Simulation summary

Compound & Symmetry & Theory & Result \\
\hline
orthorhombic Ta$_6$PdSn & No. 51 & DFT-r2SCAN & magnetic moment 0.0 μB per atom \\
orthorhombic SiS2 & Ibam & HSE06+D3 & calculated E$_{gap}$ 3.8 eV \\
orthorhombic ZnAl$_2$GeAs$_4$ & No. 36 & DFT-r2SCAN & ρ$_{calc}$ 4.49 g/cm^3; cohesion energy 3.40 eV per atom \\
orthorhombic Cu$_3$PO$_4$(011) surface & No. 31 & r²SCAN+U+rVV10 & E$_{surf}$ 0.8 J/m2 \\
cubic MgHfF$_6$ & No. 225 & HSEsol & calculated E$_{gap}$ 9.8 eV \\
orthorhombic CdSiAs$_2$ & No. 29 & DFT-HSE06 & valence-band N$_v$*K* at the HSE06 level 1.2; HSE06 hole effective mass along the lightest direction 0.22 m_e; HSE06-calculated hole mass m$_h$ along the highest-mass direction 1.01 m_e; minimum same-k energy spacing between the topmost valence band and the next near the valence band maximum in HSE06 0.04 eV; assured hole complexity factor calculated with the HSE06 hybrid functional 1.2; assured m*$_{DOS}$,h (HSE06) 0.51 m_e \\
monoclinic CsLa$_{12}$Zn$_6$Ge$_5$AsO$_{13}$ & No. 6 & DFT-r2SCAN & calculated E$_{gap}$ 0.2 eV \\
tetragonal NbP(103) surface & No. 109 & DFT-r2SCAN & E$_{surf}$ 2.3 J/m2 \\